First-principles data

With r2SCAN+rVV10, we obtain for Al4V2O9 [#165] a maximum atomic magnetic moment μ_max of 1.51 Bohr magnetons, a μ_0M_s of 0.17 T and a magnetic energy difference ΔE = E_other − E_FM (lowest-energy other order) of -3 meV per magnetic atom.
Calculations on a (0001)-oriented surface of Rh2Cu [#164] with r²SCAN yield a surface energy γ of 1.97 J/m^2.
Calculations on Ti5Sn3O [#193] with r²SCAN yield an energy width of the hyperbolic regime of 0.00 eV, a C* of 3, a lightness L* of 75, an a* of 2, a b* of 2 and a lowest principal plasma energy of 1.72 eV.
With full matrix elements in PBEsol, on HSE06's bands, we obtain for K2NaAlAs2 [Ibam] a mobility of electrons from a full-matrix-element calculation of 280 cm²/(V s).
Calculations on Hf3Sn [#194] with r²SCAN yield an rms group velocity of electrons at the Fermi energy of 3.46 10⁵ m/s, an ω_p (E ∥ a) of 2.86 eV, a plasma frequency ω_p along b of 2.86 eV and a plasma frequency along the c axis of 3.75 eV.
With r²SCAN, we obtain for rock-salt calcium polonide a r2SCAN high-frequency relative permittivity of 6.80.
Calculations on InTeBr [#14] with HSE06 yield a calculated smallest direct gap of 2.52 eV.
Calculations on Sr3Cu2Si3 [#63] with r²SCAN yield an E_form of -0.40 eV atom⁻¹.